Relaxed structures from a DFT study of Si on Hf's site next to interstitial O in HfO2 (Pca21); at a 3-fold site of O

They can include metastable forms, forms that only their symmetry keeps from distorting, and reference structures, such as a clean host or a free molecule. Many lattices were held, and may come from another functional. Learned potentials proposed many of the starting structures, and made any amorphous part.

A supercell with the defect (31 Hf, 65 O and 1 Si atoms, charge -2), relaxed in r2SCAN:
97
Lattice="10.4922 0 0 0 5.0301 10.1176 5.2461 -10.0602 0" pbc="T T T"
Hf 10.676 -3.854 0.015
Hf 13.101 -6.335 0.089
O 11.253 -7.209 0.95
O 9.524 -0.003 1.084
O 9.312 -4.869 1.222
O 4.231 0.192 1.24
O 6.686 -5.239 1.27
O 4.067 -4.981 1.269
O 12.019 -5.005 1.294
O 1.565 -0.142 1.29
O 6.963 0.229 1.328
O 5.96 -7.887 1.823
O 13.766 -7.517 1.827
O 8.675 -7.248 1.804
O 5.954 -2.844 1.794
O 11.198 -2.803 1.809
O 3.333 -2.176 1.79
O 8.534 -2.171 1.808
Hf 5.079 -6.23 2.547
Hf 7.726 -3.88 2.499
Hf 10.324 -1.171 2.496
Hf 2.473 1.204 2.542
Si 7.704 1.227 2.472
Hf 10.46 -6.364 2.581
Hf 13.007 -3.823 2.586
Hf 5.056 -1.2 2.567
O 11.651 -8.088 3.19
O 8.742 0.341 3.484
O 6.461 -5.262 3.778
O 11.759 -5.275 3.841
O 3.855 -4.877 3.787
O 9.117 -4.853 3.753
O 1.104 -0.141 3.805
O 3.763 0.141 3.758
O 6.323 -0.42 3.924
O 7.164 -7.867 4.346
O 7.16 -2.933 4.343
O 12.341 -2.844 4.327
O 4.438 -2.263 4.283
O 9.722 -2.106 4.297
O 14.986 -7.206 4.359
O 9.775 -7.181 4.488
Hf 5.416 -3.877 5.046
Hf 10.613 -3.849 5.012
Hf 7.95 -1.135 4.978
Hf 8.049 -6.174 5.075
Hf 2.765 -1.162 5.064
Hf 5.519 1.165 5.062
Hf 10.67 1.228 5.082
Hf 13.285 -6.257 5.176
O 7.374 1.918 5.406
O 9.265 0.17 6.173
O 11.819 -5.279 6.339
O 6.644 -5.206 6.328
O 14.508 -4.874 6.27
O 9.247 -4.814 6.309
O 11.895 -0.18 6.329
O 4.001 0.184 6.285
O 6.586 -0.302 6.388
O 11.172 -2.86 6.765
O 3.332 -2.2 6.795
O 8.526 -2.159 6.753
O 5.892 -2.901 6.901
O 0.664 2.16 6.866
O 3.242 2.902 6.921
O 8.564 3.03 7.148
O 5.723 2.032 7.172
Hf 12.946 -3.898 7.494
Hf 10.274 -1.167 7.5
Hf 7.622 1.246 7.504
Hf 10.271 -6.219 7.626
Hf 15.609 -6.172 7.638
Hf 7.707 -3.797 7.587
Hf 5.032 -1.163 7.612
Hf 2.465 1.155 7.612
O 9.069 -4.856 8.83
O 14.352 -4.787 8.792
O 9.074 0.208 8.751
O 11.717 -5.277 8.898
O 6.484 -5.194 8.878
O 6.465 -0.211 8.872
O 11.655 -0.216 8.864
O 3.792 0.173 8.863
O 12.425 -2.874 9.125
O 9.635 -2.266 9.126
O 7.157 -2.819 9.395
O 4.484 -2.154 9.441
O 1.915 2.196 9.369
O 9.832 2.881 9.436
O 7.191 2.139 9.469
O 4.537 2.867 9.465
Hf 10.696 -3.784 10.007
Hf 5.431 -3.811 10.097
Hf 8.083 -1.12 10.065
Hf 5.421 1.146 10.096
Hf 2.811 3.863 10.112
Hf 8.101 3.881 10.104

A supercell with the defect (31 Hf, 65 O and 1 Si atoms, charge -2), relaxed in HSE06:
97
Lattice="10.4922 0 0 0 5.0301 10.1176 5.2461 -10.0602 0" pbc="T T T"
Hf 10.682 -3.85 0.023
Hf 2.816 -1.168 0.002
Hf 13.104 -6.34 0.093
O 11.262 -7.204 0.955
O 9.542 -0.02 1.076
O 9.33 -4.883 1.223
O 4.253 0.167 1.238
O 6.708 -5.224 1.275
O 4.089 -4.999 1.272
O 12.042 -4.991 1.281
O 1.584 -0.129 1.292
O 6.978 0.238 1.318
O 5.965 -7.874 1.81
O 13.768 -7.526 1.822
O 8.682 -7.268 1.79
O 5.96 -2.836 1.789
O 11.204 -2.795 1.799
O 3.339 -2.196 1.778
O 8.541 -2.184 1.792
Hf 7.728 -3.873 2.51
Hf 10.319 -1.177 2.501
Si 7.701 1.227 2.469
Hf 10.453 -6.374 2.584
Hf 5.084 -6.232 2.56
Hf 13.005 -3.825 2.594
Hf 5.044 -1.215 2.583
Hf 2.466 1.208 2.553
O 11.651 -8.093 3.189
O 8.722 0.324 3.473
O 6.451 -5.254 3.785
O 11.743 -5.271 3.836
O 3.843 -4.889 3.79
O 9.104 -4.863 3.759
O 1.08 -0.128 3.807
O 3.736 0.117 3.753
O 6.304 -0.423 3.939
O 7.155 -7.855 4.335
O 7.147 -2.924 4.333
O 12.327 -2.835 4.313
O 4.422 -2.282 4.278
O 9.706 -2.121 4.282
O 14.981 -7.216 4.355
O 9.762 -7.199 4.466
Hf 10.611 -3.848 5.015
Hf 7.945 -1.134 4.982
Hf 8.052 -6.179 5.085
Hf 5.417 -3.875 5.055
Hf 2.761 -1.171 5.077
Hf 5.527 1.169 5.067
Hf 10.675 1.236 5.098
Hf 13.291 -6.259 5.186
O 7.372 1.922 5.404
O 9.278 0.158 6.165
O 11.833 -5.268 6.34
O 6.655 -5.196 6.333
O 14.518 -4.88 6.275
O 9.26 -4.826 6.311
O 11.908 -0.168 6.333
O 4.014 0.17 6.284
O 6.599 -0.293 6.398
O 11.178 -2.848 6.75
O 8.534 -2.169 6.744
O 3.339 -2.208 6.791
O 5.9 -2.891 6.889
O 0.677 2.172 6.861
O 3.253 2.894 6.91
O 8.58 3.02 7.131
O 5.728 2.045 7.159
Hf 12.947 -3.893 7.503
Hf 10.273 -1.169 7.505
Hf 7.615 1.255 7.506
Hf 10.273 -6.219 7.636
Hf 15.611 -6.174 7.648
Hf 7.708 -3.793 7.592
Hf 5.036 -1.163 7.618
Hf 2.47 1.159 7.622
O 9.056 0.194 8.746
O 9.06 -4.862 8.832
O 14.342 -4.799 8.792
O 11.709 -5.262 8.898
O 6.477 -5.183 8.882
O 6.45 -0.2 8.882
O 11.645 -0.203 8.863
O 3.784 0.164 8.864
O 12.412 -2.862 9.117
O 9.635 -2.271 9.124
O 7.149 -2.806 9.379
O 4.476 -2.17 9.427
O 1.91 2.208 9.359
O 9.825 2.871 9.426
O 7.182 2.153 9.453
O 4.529 2.856 9.452
Hf 10.698 -3.777 10.018
Hf 5.435 -3.807 10.103
Hf 8.083 -1.121 10.068
Hf 5.424 1.151 10.108
Hf 8.105 3.88 10.107

A supercell with the defect (31 Hf, 65 O and 1 Si atoms, charge -2), relaxed in PBEsol:
97
Lattice="10.4922 0 0 0 5.0301 10.1176 5.2461 -10.0602 0" pbc="T T T"
Hf 10.673 -3.856 0.013
Hf 13.097 -6.337 0.093
O 11.26 -7.217 0.952
O 9.502 0.016 1.099
O 9.306 -4.866 1.229
O 4.214 0.199 1.244
O 6.677 -5.24 1.273
O 4.056 -4.974 1.275
O 12.004 -5.014 1.307
O 1.55 -0.148 1.294
O 6.945 0.215 1.33
O 5.961 -7.889 1.822
O 13.771 -7.509 1.83
O 8.675 -7.242 1.803
O 5.952 -2.844 1.791
O 11.2 -2.807 1.807
O 3.332 -2.169 1.793
O 8.537 -2.169 1.805
Hf 5.076 -6.229 2.545
Hf 7.723 -3.879 2.495
Hf 10.325 -1.169 2.493
Hf 2.475 1.203 2.537
Si 7.707 1.22 2.476
Hf 10.462 -6.358 2.58
Hf 13.007 -3.822 2.586
Hf 5.06 -1.193 2.561
O 11.651 -8.076 3.199
O 8.762 0.339 3.502
O 6.462 -5.261 3.781
O 11.761 -5.271 3.849
O 3.857 -4.873 3.794
O 9.118 -4.849 3.757
O 1.116 -0.148 3.81
O 3.773 0.149 3.763
O 6.336 -0.408 3.917
O 7.165 -7.87 4.343
O 7.161 -2.93 4.34
O 12.345 -2.845 4.33
O 4.444 -2.253 4.28
O 9.727 -2.102 4.298
O 14.988 -7.203 4.359
O 9.776 -7.176 4.488
Hf 5.418 -3.874 5.042
Hf 10.615 -3.849 5.012
Hf 7.955 -1.132 4.979
Hf 8.049 -6.172 5.071
Hf 2.768 -1.158 5.059
Hf 5.52 1.167 5.064
Hf 10.67 1.225 5.078
Hf 13.286 -6.256 5.176
O 7.38 1.912 5.411
O 9.263 0.173 6.184
O 11.814 -5.281 6.343
O 6.642 -5.206 6.331
O 14.508 -4.874 6.274
O 9.244 -4.813 6.314
O 11.893 -0.183 6.333
O 3.998 0.186 6.29
O 6.582 -0.305 6.387
O 11.172 -2.864 6.771
O 3.332 -2.2 6.793
O 8.527 -2.157 6.755
O 5.89 -2.903 6.899
O 0.663 2.158 6.864
O 3.24 2.903 6.918
O 5.72 2.028 7.17
O 8.559 3.033 7.15
Hf 12.944 -3.9 7.491
Hf 10.274 -1.166 7.501
Hf 7.62 1.242 7.504
Hf 10.267 -6.218 7.623
Hf 15.609 -6.171 7.635
Hf 7.703 -3.798 7.585
Hf 5.027 -1.162 7.611
Hf 2.463 1.153 7.61
O 9.069 -4.853 8.834
O 14.354 -4.786 8.797
O 9.077 0.212 8.759
O 11.718 -5.279 8.898
O 6.484 -5.195 8.881
O 6.468 -0.213 8.873
O 11.657 -0.218 8.871
O 3.792 0.174 8.87
O 12.427 -2.881 9.129
O 9.635 -2.262 9.131
O 7.156 -2.822 9.395
O 4.482 -2.151 9.441
O 1.914 2.192 9.371
O 9.833 2.886 9.438
O 7.189 2.138 9.467
O 4.536 2.871 9.465
Hf 10.694 -3.788 10.004
Hf 5.428 -3.812 10.096
Hf 8.082 -1.12 10.065
Hf 5.42 1.145 10.093
Hf 2.808 3.864 10.111
Hf 8.101 3.881 10.099

A supercell with the defect (31 Hf, 65 O and 1 Si atoms, charge -2), relaxed in RPBE:
97
Lattice="10.4922 0 0 0 5.0301 10.1176 5.2461 -10.0602 0" pbc="T T T"
Hf 10.67 -3.857 0.007
Hf 13.096 -6.332 0.089
O 11.244 -7.218 0.946
O 9.46 0.055 1.114
O 9.288 -4.848 1.223
O 4.189 0.234 1.238
O 6.656 -5.259 1.263
O 4.037 -4.954 1.267
O 11.989 -5.02 1.311
O 1.522 -0.16 1.279
O 6.916 0.199 1.349
O 5.949 -7.906 1.846
O 13.76 -7.501 1.844
O 8.66 -7.217 1.835
O 5.938 -2.857 1.806
O 11.185 -2.817 1.83
O 3.32 -2.135 1.815
O 8.518 -2.145 1.832
Hf 5.07 -6.228 2.531
Hf 7.72 -3.883 2.485
Hf 5.082 -1.168 2.536
Hf 10.321 -1.158 2.481
Hf 2.478 1.197 2.524
Si 7.711 1.213 2.478
Hf 10.468 -6.353 2.582
Hf 13.01 -3.813 2.577
O 11.655 -8.075 3.197
O 8.788 0.37 3.518
O 9.133 -4.839 3.743
O 6.474 -5.273 3.767
O 11.781 -5.278 3.843
O 3.871 -4.857 3.782
O 1.139 -0.162 3.794
O 3.807 0.179 3.759
O 6.366 -0.407 3.895
O 4.471 -2.227 4.288
O 9.751 -2.08 4.316
O 15.001 -7.184 4.375
O 7.183 -2.948 4.36
O 12.367 -2.861 4.353
O 1.935 2.168 4.367
O 9.803 -7.153 4.53
Hf 5.416 -3.873 5.031
Hf 10.615 -3.848 5.005
Hf 2.778 -1.151 5.042
Hf 7.962 -1.137 4.977
Hf 8.046 -6.172 5.062
Hf 5.516 1.16 5.061
Hf 10.658 1.213 5.056
Hf 13.274 -6.26 5.161
O 7.389 1.904 5.412
O 9.253 0.183 6.189
O 11.797 -5.296 6.334
O 6.627 -5.221 6.318
O 14.495 -4.868 6.26
O 9.229 -4.799 6.304
O 11.881 -0.199 6.317
O 3.982 0.202 6.284
O 6.567 -0.321 6.374
O 11.159 -2.882 6.789
O 3.322 -2.189 6.8
O 8.513 -2.146 6.768
O 5.875 -2.92 6.922
O 11.129 2.136 6.876
O 3.222 2.918 6.942
O 5.711 2.004 7.2
O 8.528 3.054 7.186
Hf 12.944 -3.904 7.48
Hf 10.278 -1.166 7.494
Hf 7.629 1.235 7.506
Hf 10.267 -6.223 7.612
Hf 15.605 -6.174 7.624
Hf 7.701 -3.803 7.579
Hf 5.023 -1.164 7.608
Hf 2.456 1.15 7.597
O 9.079 -4.849 8.823
O 14.368 -4.768 8.792
O 9.098 0.228 8.759
O 11.728 -5.296 8.893
O 6.492 -5.21 8.867
O 6.487 -0.23 8.861
O 11.668 -0.232 8.863
O 3.799 0.186 8.862
O 12.444 -2.893 9.136
O 9.631 -2.26 9.13
O 7.168 -2.842 9.423
O 1.925 2.177 9.387
O 4.496 -2.13 9.466
O 7.209 2.114 9.501
O 4.555 2.89 9.493
O 9.848 2.907 9.465
Hf 10.693 -3.79 9.991
Hf 5.422 -3.817 10.089
Hf 8.083 -1.122 10.064
Hf 5.418 1.139 10.083
Hf 2.804 3.865 10.103
Hf 8.095 3.882 10.096
